First-principles data

According to LDA, BiFe2AlO6 [R3] has a calculated minimum direct band gap of 0.404 eV.

According to PBE0, Mo2SSeTe2 [No. 156] (-1% biaxial strain in the (0001) plane) (remark: doubtful) has a calculated band-gap energy of 1.1 eV.

At the MACE-MPA-0 (machine-learned potential) level, HgTi2N2 [No. 99] shows a formation enthalpy of -0.9 eV atom⁻¹.

According to rev-vdW-DF2, SnSb2S2Te2 [No. 160] (+2.4% biaxial strain in the (0001) plane) has a cell parameter a of 4.260 Å, a length of lattice vector c of 38.20 Å, a density of 5.655 g/cm³, an average nearest-neighbor distance ⟨dNN⟩ of 2.894 Å, a shortest S–neighbor distance in the first coordination shell of 2.771 Å and a maximum first-shell bond length around sulfur of 3.161 Å.